DFT results

iron monosilicide (P63/mmc, No. 194), started as wurtzite by DFT-PBEsol => average DOS within approximately ±0.2 eV of the Fermi level 1.112 states/eV per atom, average band velocity magnitude at EF 2.718 10⁵ m/s, DOS spin polarization near EF -51.13 %, maximum local spin moment 1.387 μB, energy difference ΔE with respect to the P213 phase 860.4 meV/atom
Fe5Al3 (Cmmm), -0.75% uniaxial strain along [001] by BEEF-vdW => average DOS within approximately ±0.2 eV of the Fermi level 1.175 states/eV per atom, DOS spin polarization near EF -60.52 %, maximum local spin moment 2.491 μB
LaCoSn (P4/nmm, No. 129) by PBEsol+SOC => average DOS within approximately ±0.2 eV of the Fermi level 0.832 states/eV per atom, maximum local spin moment 0.676 μB, largest magnitude of the atomic orbital moment μL 0.054 μB
Fe3Pd3Co2 (Pmmm, No. 47) by DFT-PBEsol => average DOS within approximately ±0.2 eV of the Fermi level 0.866 states/eV per atom, DOS spin polarization near EF -64.55 %, maximum local spin moment 2.984 μB, magnetocrystalline anisotropy energy (MAE, easy axis positive) 0.031 meV/atom, K_MCA (> 0 for an easy axis) 0.393 MJ/m³, orbital moment of the most magnetic element 0.060 μB
Sc2Pt2Al (Immm, No. 71) by vdW-DF-cx => average DOS within approximately ±0.2 eV of the Fermi level 0.659 states/eV per atom
Ni3AgSn2Sb (Cm, No. 8), +1.5% biaxial strain in the (100) plane by HISS => average DOS within approximately ±0.2 eV of the Fermi level 0.268 states/eV per atom, strain energy Es 3.831 meV/atom, mean in-plane stress σ∥ (positive = tensile) 2.518 GPa
Ta4ZnPbC2 (P-6m2, No. 187) by DFT-PBEsol => average DOS within approximately ±0.2 eV of the Fermi level 0.474 states/eV per atom
Cu2Se3 (R-3m, No. 166) by DFT (r2SCAN) => average DOS within approximately ±0.2 eV of the Fermi level 0.552 states/eV per atom
C15 HfMo2 by AM05 (remark: doubtful: the average over energy may be far from the value at the Fermi level itself, and can even change the other way) => average DOS within approximately ±0.2 eV of the Fermi level 0.524 states/eV per atom
V2Os (P-3m1, No. 164) by DFT (LDA) => average DOS within approximately ±0.2 eV of the Fermi level 0.649 states/eV per atom, average band velocity magnitude at EF 4.854 10⁵ m/s
Hf2Ni3Si4 (P-3m1), on the lattice of Ti2Ni3Si4 by DFT-PBEsol => average DOS within approximately ±0.2 eV of the Fermi level 0.455 states/eV per atom
delta′-niobium(III) nitride (P63/mmc, No. 194), +1.5% uniaxial strain along [11-20] by hybrid DFT (HSE06) => average DOS within approximately ±0.2 eV of the Fermi level 0.141 states/eV per atom
Sr2Mn4GaSi3 (Amm2, No. 38) by DFT (r2SCAN) => average DOS within approximately ±0.2 eV of the Fermi level 0.502 states/eV per atom, DOS spin polarization near EF -32.16 %, maximum local spin moment 2.628 μB
WHf2SSe5 (Cm, No. 8), on the lattice of VHf2SSe5 by rev-vdW-DF2 => average DOS within approximately ±0.2 eV of the Fermi level 0.487 states/eV per atom
B2 VRu (Pm-3m), +2.4% uniaxial strain along [111], other dimensions held by WC => average DOS within approximately ±0.2 eV of the Fermi level 1.745 states/eV per atom, average band velocity magnitude at EF 2.883 10⁵ m/s
CaMg6La (P-6m2) by PBEsol+SOC => average DOS within approximately ±0.2 eV of the Fermi level 0.875 states/eV per atom